We ran r²SCAN+SOC on AlB2-type ThSi₂ and found that its electronic density of states near the Fermi level (within about 0.2 eV) is 0.450 states/eV per atom and its mean magnitude of the group velocity on the Fermi surface is 6.690 10⁵ m/s.

We ran r²SCAN on the (010) surface of Li2BrI [Cm] (6.5 Å film) and found that its E_vac − E_VBM is 6.75 eV.

We ran rev-vdW-DF2 on a neutral As-on-P antisite defect (As(P)) in B₂PAs [Cm, monoclinic] (36-atom supercell under +1.2% (101̄0) biaxial strain ({211} of the parent cubic lattice), pure-element chemical potentials) (remark: doubtful: it includes the strain energy of another functional's geometry) and found that its defect formation energy is 0.79 eV.

We ran HSE06 on N incorporated on the O sublattice (N(O)) in Pb₂OClI [C2/m, monoclinic] (site fraction 1/6) (remark: doubtful: it includes the strain energy of another functional's geometry) and found that its energy of substitution is 4.74 eV.

When N incorporated on the S sublattice (N(S)) (site 1 of 2) in 4Hb-TaS₂ (site fraction 1/24) is calculated with LDA, the electronic density of states near the Fermi level (within about 0.4 eV) is 0.529 states/eV per atom.

We ran r²SCAN on the Ta₂NbSiC₄ (112̄0) surface [P3m1, trigonal] (4.9 Å slab) and found that its electronic density of states near the Fermi level (within about 0.2 eV) is 0.204 states/eV per atom.

When B incorporated on the Si sublattice (B(Si)) (site 1 of 4) in SnSi₄C₅ [P3m1, trigonal] (site fraction 1/16) is calculated with MACE-MPA-0 (machine-learned potential), the energy of substitution is 1.95 eV.

We ran r²SCAN on LaRuCo₂ [R3m, rhombohedral] and found that its electronic density of states near the Fermi level (within about 0.2 eV) is 0.866 states/eV per atom, its mean magnitude of the group velocity on the Fermi surface is 2.542 10⁵ m/s, its spin polarisation of the electronic states near the Fermi level is -18.88 % and its maximum site-projected spin moment is 1.686 μ_B.

When S incorporated on the As sublattice (S(As)) (site 4 of 4) in In₂GaPAs₂ [Pm, monoclinic] (site fraction 1/8) is calculated with HSE06 (remark: doubtful), the energy of substitution is 0.22 eV.

When SrHfO₃ [R3̄, rhombohedral] is calculated with WC, the calculated maximum bandgap in the neighbourhood of the Fermi energy is 4.574 eV and the calculated occupied-unoccupied gap is 4.574 eV. Experiment gives SrHfO3 (cubic perovskite, Pm-3m) a band gap of 6.1 eV.

When FeCo₂Ni [R3m, rhombohedral] is calculated with r²SCAN, the electronic density of states near the Fermi level (within about 0.4 eV) is 0.806 states/eV per atom, the spin polarisation of the electronic states near the Fermi level is -68.17 % and the maximum site-projected spin moment is 2.773 μ_B.

When a (110) film of GaN (about 8 Å thick, with Al for the outermost Ga) is calculated with GGA-PBEsol, the workfunction is 4.54 eV.